Simulation summary

amorphous SiO2 of ordinary density, built by bond switching, one He atom, at one cell's bottleneck, in a ring of 7 Si and 7 O atoms, centred 2.44 Å from the nearest atom of the undisturbed glass, closest contact He to O 2.47 Å by r2SCAN on r2SCAN+rVV10 geometries (remark: the same calculation in r2SCAN+rVV10 missed its lab check on average over such films; the glass is a bond-switching model) -> activation energy for permeation, from the gas phase to the top of the easiest path through the glass 0.12 eV, diffusion activation energy E_D (maximum along the most favourable pathway through the glass, measured from the most stable site) 0.13 eV
gaseous Rh(chd), name: (1,3-cyclohexadiene)rhodium by ωB97M-V//ωB97X-D3(BJ) -> E(cation, optimized) − E(cation, neutral geometry) -0.18 eV, E(anion, optimized) − E(anion, neutral geometry) -0.02 eV
gaseous Sn(SiH3)2⁻, doublet, anion of: bis(silyl)tin by ωB97X-D3(BJ) -> ZPVE 1.297 eV
two-atom system of uncharged O and Rh in free space, lowest electronic state obtained, classical binary collision, repulsive part of the potential only, energy in the centre-of-mass frame by scalar-relativistic ωB97M-V (remark: not checked against measurements) -> σ_MT(E = 100 eV) 2.51 Å², σ_MT(E = 300 eV) 1.56 Å², σ_MT(E = 1000 eV) 0.816 Å², σ_MT(E = 3000 eV) 0.373 Å²